- splitting of HCOOH* into HCO* and OH* on the (110) face of molybdenum with preadsorbed fluorine at 7.1 × 10¹⁴ cm⁻², slab area 1.12 × 10⁻¹⁴ cm² per cell: optB88-vdW//rev-vdW-DF2 (remark: not checked against measurements; the layer rearranges into a higher form than its reference, and a lower one may exist) ΔE$_{rxn}$ (species adsorbed separately) -1.14 eV
- elementary step Ti(CH$_3$)* → Ti* + CH$_3$* on the Al-terminated Al$_3$Ti(110) slab: rev-vdW-DF2 (remark: this method puts whole depositions too far uphill) ΔE$_{rxn}$ (species adsorbed separately) 0.60 eV
- ligand-transfer intermediate in the gas-phase reaction ZrCl$_4$ + BH$_3$ → ZrHCl$_3$ + BH$_2$Cl, spin multiplicity 1, containing both the breaking and the forming bonds: PW6B95-D3(BJ)//ωB97X-D3(BJ) (remark: not checked against measurements) enthalpy at 298 K with respect to the infinitely separated reactants -82.8 kJ/mol
- amorphous Si3N4 with 4.3 NH2 and 4.3 NH per nm², bis(ethylcyclopentadienyl)ruthenium adsorbed on a full inhibitor layer of hexafluoroacetylacetone (enol) (bound by Hhfac + NH2* → C5HO2F6* + NH3; 1.7 per nm²), less one molecule per cell,, 1.16 nm² cell: transition-state theory on rev-vdW-DF2//r2SCAN+rVV10 (remark: not checked against measurements; one patch of a glass that a learned potential made; the slab has a lower form; with estimated vibrations) Arrhenius activation energy E$_a$,des for desorption of the intact molecule, T = 250 °C 0.97 eV, log10 of the rate constant for non-dissociative desorption in s⁻¹ at 150 °C 6.7, log10 of the rate constant for non-dissociative desorption in s⁻¹ at 250 °C 8.9, log10 of the rate constant for non-dissociative desorption in s⁻¹ at 350 °C 10.4